Computed values

Y₃Co₂Si₃ [C2/m] by r2SCAN meta-GGA → mean distance from the Si site to its first shell of neighbours 2.907 Å